cubic Mg₄P₆Rh₇ (111) (Im3̄m) by RPBE (remark: on the P side of (111), nearest to Rh) => dissociative chemisorption energy of CH₄ with fragments on neighbouring sites at the RPBE level 1.08 eV
rhombohedral Be₂O₃Ra (R3) by hybrid DFT (HSE06) => computed minimum direct band gap 4.85 eV